First-principles data

r2SCAN with HSE06's shift run on amorphous Ge19In16As5Se60 (remark: a learned potential made the glass) finished: n (λ = 1550 nm) = 2.796
r2SCAN with HSE06's shift run on amorphous Ge39Te37Se24 (remark: a learned potential made the glass) finished: n (λ = 1550 nm) = 3.791
r2SCAN with HSE06's shift run on melt-quenched amorphous Se0.81As0.19 (remark: a learned potential made the glass) finished: n (λ = 1550 nm) = 2.748
r2SCAN with HSE06's shift run on melt-quenched amorphous Se0.54Ge0.38S0.08 (remark: a learned potential made the glass) finished: n (λ = 1550 nm) = 2.655
r2SCAN with HSE06's shift run on amorphous Ge24Se62Te14 (remark: a learned potential made the glass) finished: n (λ = 1550 nm) = 2.639
r2SCAN with HSE06's shift run on melt-quenched amorphous As0.35Si0.3S0.23Te0.12 (remark: a learned potential made the glass) finished: n (λ = 1550 nm) = 2.921
r2SCAN with HSE06's shift run on melt-quenched amorphous Se0.54Ge0.27As0.19 (remark: a learned potential made the glass) finished: n (λ = 1550 nm) = 2.819
r2SCAN with HSE06's shift run on amorphous GeSbTeSe (atomic ratio Ge:Sb:Te:Se = 33:21:23:23) (remark: a learned potential made the glass) finished: n (λ = 1550 nm) = 4.490
r2SCAN with HSE06's shift run on amorphous Si16As5Te56Se23 (remark: a learned potential made the glass) finished: n (λ = 1550 nm) = 3.651
r2SCAN with HSE06's shift run on melt-quenched amorphous Ge0.43Te0.25Se0.23As0.09 (remark: a learned potential made the glass) finished: n (λ = 1550 nm) = 4.204
r2SCAN with HSE06's shift run on amorphous Sb36Ge34Te30 (remark: a learned potential made the glass) finished: n (λ = 1550 nm) = 5.415
r2SCAN with HSE06's shift run on amorphous Ge39Te33Se28 (remark: a learned potential made the glass) finished: n (λ = 1550 nm) = 3.713
r2SCAN with HSE06's shift run on melt-quenched amorphous S0.71Ga0.29 (remark: a learned potential made the glass) finished: n (λ = 1550 nm) = 2.175
r2SCAN with HSE06's shift run on melt-quenched amorphous Te0.35Ge0.31Ga0.24Sb0.1 (remark: a learned potential made the glass) finished: n (λ = 1550 nm) = 4.370
r2SCAN with HSE06's shift run on amorphous Sb30P8Te62 (remark: a learned potential made the glass) finished: n (λ = 1550 nm) = 4.743
r2SCAN with HSE06's shift run on melt-quenched amorphous Te0.4Si0.38Ge0.22 (remark: a learned potential made the glass) finished: n (λ = 1550 nm) = 4.016